Task: estimate the LDA result for a two-dimensional structure of rhombohedral Ge1 Sb2 Te4 (R3m) (1 layer) (remark: doubtful).
Answer: electron affinity χ 4.92 eV

Q: What does PBEsol+DMFT give for the monoclinic Fe5 Ga1(1 0 0) surface (C2/m) (6.9 Å film)?
A: The max. long-lived d moment (PM state) is 2.584 Bohr magnetons and the instantaneous d-shell moment (maximum over sites) is 2.780 Bohr magnetons.

Task: estimate the HSE06 result for N substituting for O (2-fold site) in Li2SO4 (Cmcm) (1 in 24).
Answer: calculated largest spacing between adjacent energy levels near the Fermi level 4.718 eV, calculated E_LUMO − E_HOMO 2.833 eV, total magnetization of the cell 1 Bohr magnetons and highest spin magnetic moment among all atomic sites 0.539 Bohr magnetons

Task: estimate the r²SCAN result for In_Ge in rhombohedral Ge1 La2 Rh3 (R3̄m) (1 in 4).
Answer: cell length a 5.764 angstrom, length of lattice vector c 12.10 angstrom, average distance from the dopant site to its 6 nearest neighbors 2.702 angstrom and per-atom volume change ΔV/V0 1.972 %